First-principles data

Formula  Space group  Case  Method  Remark  Result
TiAl$_{8}$  #139  -  DFT-HSE06  without LO-TO splitting  ω$_{max}$(Γ) 298 1/cm
C12H18Cd2Cl4N6Te2  P-1  -  HSE06+D3(BJ)  -  mean atomic volume 12.7 Å3/atom
Ag$_{7}$Au  #12  -  DFT-r2SCAN  -  mean atomic volume 17.3 Å3/atom
Sc$_{3}$Y$_{2}$Ga$_{2}$N$_{7}$  #160  +2.4% equibiaxial strain in (0001), other strain components zero  DFT-r2SCAN  -  m$_{e}$* 0.43 m₀